Simulation summary

BaMgMo2O8 [P-3m1]
functional: r²SCAN
electron mass (in the ab plane): 4.7 m_e
electron mass (along c): 12 m_e

Ca$_{2}$ZnWO$_{6}$ [C2/m, monoclinic]
functional: r²SCAN
electron mass (along b): 1.1 m_e
electron mass (at 12° from c): 5.8 m_e
electron mass (at 12° from the normal to the bc plane): 8.6 m_e

La$_{7}$CoBr$_{12}$ [R$\bar{3}$, rhombohedral]
functional: r2SCAN+rVV10
electron mass (in the ab plane): 5.0 m_e
electron mass (along c): 6.3 m_e

C$_{16}$H$_{12}$CdN$_{10}$O$_{6}$ [P$\bar{1}$, triclinic]
functional: r2SCAN+rVV10
electron mass (at 21° from [110]): 4.6 m_e
electron mass (at 14° from [1−1−1]): 9.3 m_e
electron mass (at 14° from [01−1]): 20 m_e